Simulation summary

Task: estimate the r²SCAN+rVV10 result for the reaction GaCl(g) → GaCl* (adsorption of a growth species) on clean GaP(001)-2×4 with mixed dimers (periodic cell with a 2.36 nm² cross section) (remark: a bond of the slab itself opens).
Answer: shortest bond from the adsorbed Ga to the surface's P 2.29 Å and shortest bond from the adsorbed Ga to the surface's Ga 2.40 Å

Q: What does r²SCAN+rVV10 give for the reaction GaCl(g) → GaCl* (adsorption of a growth species) on pristine InP(110) (periodic cell with a 1.47 nm² cross section)?
A: The shortest bond from the adsorbed Ga to the surface's P is 2.49 Å, the shortest bond from the adsorbed Ga to the surface's In is 2.91 Å and the shortest bond from the adsorbed Cl to the surface's In is 2.65 Å.